DFT results

compound	method	remark	n-type Schottky barrier height [eV]	p-type Schottky barrier height [eV]
Cr(110)/InAs(110) interface	r2SCAN+rVV10 with HSE06 band edges	this method failed a lab check: a barrier's change between two metals on one substrate	-0.64	0.93